Computed values

Task: estimate the r2SCAN+rVV10 result for the reaction O-H* + Hf(MeCp)2Me2 → O-Hf(MeCp)2Me* + CH4 (Hf(MeCp)2Me2 = dimethylbis(methylcyclopentadienyl)hafnium) on amorphous SiO2 with 4.1 OH per nm² (1.45 nm² cell) (remark: one patch of a glass that a learned potential made; the slab has a lower form).
Answer: Bader charge of the reacting H atom at the transition state 0.50 e, Bader charge of the reacting Hf atom at the transition state 2.17 e and Bader charge of the reacting C atom at the transition state -0.48 e

Q: What does r2SCAN+rVV10 give for a shorted capacitor of tetragonal (P4mm) PbTiO3 (001) between VN(001) electrodes (17 cation planes thick, ending in TiO2, rock-salt VN strained to fit the film, abrupt single-domain model, planes counted from the interface that the polarization points away from) (remark: not checked against measurements; the electrode is strained by up to 5.3%)?
A: The density of states at the Fermi level in cation plane 7 is 0.023 per eV per cation, the density of states at the Fermi level in cation plane 8 is 0.00094 per eV per cation, the density of states at the Fermi level in cation plane 9 is 0.095 per eV per cation, the density of states at the Fermi level in cation plane 10 is 0.0024 per eV per cation, the density of states at the Fermi level in cation plane 11 is 0.25 per eV per cation and the density of states at the Fermi level in cation plane 12 is 0.0043 per eV per cation.

Task: estimate the CCSD(T)//ωB97X-D3(BJ) result for the vapor-phase elimination of atomic F from GeHF2Cl to give GeHFCl (remark: not checked against measurements).
Answer: bond dissociation energy at 0 K 5.49 eV

Q: What does r2SCAN meta-GGA give for slip by 1/3[-1-123] on (11-22) in boron nitride (space group P6_3mc, no. 186) (cut between adjacent atomic planes with a spacing of 0.82 Å) (remark: not checked against measurements)?
A: The unstable stacking fault energy (relaxed only along the normal) is 7121 mJ/m², the fraction of the slip at the energy's maximum (relaxed only along the normal) is 0.75 and the greatest restoring stress (relaxed only along the normal) is 104.82 GPa.

Q: What does r2SCAN meta-GGA give for Sn at the C position in 4H-silicon carbide (at the 2b Wyckoff position with 4 Si nearest neighbours, average distance 1.88 Å) (remark: the spin is unsure)?
A: The unpaired electrons (charge +1) is 1, the unpaired electrons (charge 0) is 0.0 and the local moment on the Sn atom (charge +1, in its PAW sphere) is 0.25 μB.

Task: estimate the r2SCAN + T-matrix and Boltzmann transport result for B at the Zn position in indium gallium zinc oxide (space group R3m, no. 160) (ordered cell, q = +1, no phonon-electron scattering, isotropic average) (remark: this method missed its lab check on dopants that give free carriers; the defect's scattering is probably a little low; the real, disordered material conducts heat much less well).
Answer: threshold defect concentration (lowering the lattice thermal conductivity at 300 K by 10%) 3.6e+19 cm⁻³ and threshold defect concentration (lowering the lattice thermal conductivity at 300 K by 50%) 8.7e+20 cm⁻³

Q: What does r2SCAN+rVV10//rev-vdW-DF2 give for the formation of Mo(NH3)* and I* from Mo(NH3)I* on the Mo/N-terminated β-Mo2N(001) slab (remark: the same calculation in rev-vdW-DF2 missed its lab check)?
A: The activation barrier from the adsorbed reactant is 0.01 eV.

Task: estimate the r2SCAN+rVV10 result for a vacuum-separated HfO2 (111) slab containing 5 cation layers and constructed from the monoclinic structure (space group P21/c) (NH3 uptake: 3 per 49 Å² per face) (remark: not checked against measurements; sensitive to the arrangement of H; the k-mesh can miss a band edge).
Answer: electron affinity (from the bulk band edge, mean of both faces) -0.08 eV